First-principles data

- NbKrIBr₄ (P1̄): r²SCAN+rVV10 rigidity modulus 5 GPa, Young's modulus E 13 GPa
- InPtPdDy (P4/nmm): DFT-PBE rigidity modulus 24.3 GPa, Young's modulus E 68 GPa
- AlLi₃N₂ (I4̄2d): DFT (r2SCAN) rigidity modulus 103.2 GPa, Young's modulus E 237 GPa
- AlPd₂NaO₆ (C2/m): r²SCAN+rVV10 rigidity modulus 43.8 GPa, Young's modulus E 109 GPa
- TaTiO₄ (Cmmm): DFT-PBE rigidity modulus 94 GPa, Young's modulus E 245 GPa
- AlMgKF₆ (F4̄3m): DFT (r2SCAN) rigidity modulus 58 GPa, Young's modulus E 144 GPa
- Fe₂YB₂ (I4/mmm), nonmagnetic calculation: DFT (r2SCAN) rigidity modulus 70 GPa, Young's modulus E 178 GPa
- Sn₂KCl₅ (I4/mcm): r²SCAN+rVV10 rigidity modulus 11 GPa, Young's modulus E 28 GPa
- Ni₂Nb (Immm): DFT (r2SCAN) rigidity modulus 54 GPa, Young's modulus E 150 GPa
- Mn₁₁SiO₂₄ (P2): r²SCAN+U rigidity modulus 149.3 GPa, Young's modulus E 370 GPa
- Sc₃Au₂F₁₅ (P1̄): r²SCAN+rVV10 rigidity modulus 15 GPa, Young's modulus E 39 GPa
- ReOsO₆ (Fm3̄m): DFT (r2SCAN) rigidity modulus 133.1 GPa, Young's modulus E 341 GPa
- MoO₃ (P1̄), nonmagnetic calculation: r²SCAN+rVV10 rigidity modulus 38 GPa, Young's modulus E 91.9 GPa
- Cd₄RbAs₃ (R3̄m): r²SCAN+rVV10 rigidity modulus 22 GPa, Young's modulus E 55 GPa
- W₂Zr (Fd3̄m): DFT (r2SCAN) rigidity modulus 93 GPa, Young's modulus E 245 GPa
- B1 ThC: DFT (r2SCAN) rigidity modulus 78 GPa, Young's modulus E 198 GPa
- BeZn₂O₃ (Cmc2₁): DFT-PBE rigidity modulus 65 GPa, Young's modulus E 172 GPa
- Cs2GeN2 (C2/m), no spin: r²SCAN+rVV10 rigidity modulus 14 GPa, Young's modulus E 36 GPa
- TiTa2Ge2 (P4/mbm), no spin: DFT (r2SCAN) rigidity modulus 111 GPa, Young's modulus E 278 GPa
- Nb₂S₂F (C2/m), nonmagnetic calculation: DFT-PBE rigidity modulus 54 GPa, Young's modulus E 135 GPa
- Th₈C (Fm3̄m): r²SCAN+rVV10 rigidity modulus 28 GPa, Young's modulus E 71 GPa
- PdMgTe (F4̄3m): DFT (r2SCAN) rigidity modulus 24 GPa, Young's modulus E 66 GPa
- InZnEu (P6₃/mmc): DFT (r2SCAN) rigidity modulus 31.9 GPa, Young's modulus E 77 GPa
- La2GeAs (Cmcm): DFT (r2SCAN) rigidity modulus 38 GPa, Young's modulus E 95 GPa
- AuGd₂ (Pnma): DFT (r2SCAN) rigidity modulus 21 GPa, Young's modulus E 57 GPa
- RhCsO₂ (C2/m): r²SCAN+rVV10 rigidity modulus 14.3 GPa, Young's modulus E 38.3 GPa
- LiFe5O8 (P4332): r²SCAN+U rigidity modulus 75 GPa, Young's modulus E 196 GPa
- SnIn₂Au₂ (P6₃/mmc): DFT (r2SCAN) rigidity modulus 19 GPa, Young's modulus E 54 GPa
- PdRh (P6₃/mmc), nonmagnetic calculation: DFT (r2SCAN) rigidity modulus 91 GPa, Young's modulus E 242 GPa
- TiEu₂BaO₅ (Immm): DFT (r2SCAN) rigidity modulus 64 GPa, Young's modulus E 165 GPa
- Pt₂NaK₃C₄ (P6₃mc): DFT (r2SCAN) rigidity modulus 18 GPa, Young's modulus E 47 GPa
- InMgLa₆ (Fm3̄m): DFT (r2SCAN) rigidity modulus 21 GPa, Young's modulus E 53 GPa